DFT results

When hcp Ru in P63/mmc (-3.6% biaxial strain in the (11-20) plane, other dimensions held) is calculated with EAM (force field), the total energy per atom referenced to zero strain is 302.9 meV atom⁻¹ and the average in-plane normal stress (+ tensile, − compressive) is -112.8 GPa.
We ran SevenNet-l3i5 (machine-learned potential) on chromium nitride in I4/mmm, tetragonal (uniaxial strain ε = -1% along [001]) and found that its total energy per atom referenced to zero strain is 0.097 meV atom⁻¹ and its uniaxial stress (tension positive) is -0.384 GPa.
We ran DFT-PBE on Ge9Si7 in P3m1 (+1.5% biaxial strain in the (10-10) plane, other dimensions held) and found that its total energy per atom referenced to zero strain is 5.081 meV atom⁻¹ and its average in-plane normal stress (+ tensile, − compressive) is 2.527 GPa.
When ScBN2 in Cm (+2.4% biaxial strain in the (100) plane, other dimensions held) is calculated with MACE-MPA-0 (machine-learned potential), the total energy per atom referenced to zero strain is 17.04 meV atom⁻¹ and the average in-plane normal stress (+ tensile, − compressive) is 9.969 GPa.
When CuSnZn₂O₄ in C2/m, monoclinic ((001) plane strained biaxially by -0.75%) is calculated with PET-OMat-S (machine-learned potential), the total energy per atom referenced to zero strain is 0.640 meV atom⁻¹ and the average in-plane normal stress (+ tensile, − compressive) is -1.025 GPa.
When Ga₇AlN₈ in P3m1, trigonal (ε_biax = +2% in the (0001) plane, all other strains zero) is calculated with GFN1-xTB (tight binding), the total energy per atom referenced to zero strain is 7.315 meV atom⁻¹ and the average in-plane normal stress (+ tensile, − compressive) is 4.269 GPa.
When LaYCuO₄ in Aem2, orthorhombic ((010) plane strained biaxially by +1.2%) is calculated with MACE-MPA-0 (machine-learned potential), the total energy per atom referenced to zero strain is 2.619 meV atom⁻¹ and the average in-plane normal stress (+ tensile, − compressive) is 2.586 GPa.
We ran MACE-MPA-0 (machine-learned potential) on an ultrathin sheet of CoMoS₂Se₂ (uniaxial strain εyy = +1.5%, y in-plane and ⊥ shortest lattice vector) and found that its total energy per atom referenced to zero strain is 2.073 meV atom⁻¹ and its σ2D (uniaxial, tensile positive) is 1.416 N/m.
We ran PET-OMat-S (machine-learned potential) on CuAu-ordered InGaP₂ in P4̄m2, tetragonal ((001) plane strained biaxially by -1%) and found that its total energy per atom referenced to zero strain is 1.503 meV atom⁻¹ and its average in-plane normal stress (+ tensile, − compressive) is -1.044 GPa.
When Mg₂SnSiO₆ in R3, rhombohedral (ε = +3.6% along [0001], all other strain components zero) is calculated with rigid-ion Morse (force field), the total energy per atom referenced to zero strain is 9.848 meV atom⁻¹ and the uniaxial stress (tension positive) is 8.174 GPa.
We ran PET-OMat-S (machine-learned potential) on Sc₂InN₃ in C2/m, monoclinic (uniaxial strain ε = +0.75% along [001]) and found that its total energy per atom referenced to zero strain is 0.607 meV atom⁻¹ and its uniaxial stress (tension positive) is 2.134 GPa.
When LiSbO₂ in Pmma, orthorhombic ((001) plane strained biaxially by +2%) is calculated with PET-OMAD-S+D3(BJ) (machine-learned potential) (remark: doubtful: it relaxed to a cell whose proportions differ from the given one's by over 8%), the total energy per atom referenced to zero strain is 3.248 meV atom⁻¹ and the average in-plane normal stress (+ tensile, − compressive) is 2.890 GPa.